First-principles data

With HSE06, we obtain for a substitutional Mn impurity at the Cd site in cubic cadmium sulphide (F-43m) a shortest Mn–S bond length, q = 0 of 2.46 Å and a displacement of Mn from the lattice site in charge state 0 of 0.02 Å.